Computed values

Calculations on Ta (110) in contact with Ti-ended TiB$_2$ (0001) (aluminium diboride type) with r²SCAN+rVV10 (remark: this method failed its lab check) yield a work of separation of 5.15 J/m², a work of adhesion (at most twice the metal's surface energy) of 5.15 J/m² and a contact angle of 37 degrees.